[r²SCAN] Ba4Ga3Si5 (space group P3m1): ΔHf = -0.52 eV per atom
[PBEsol+D3(BJ)] GaAl2P2As (space group I-4m2), +3% biaxial strain in the (001) plane: atomic volume = 21.4 Å^3/atom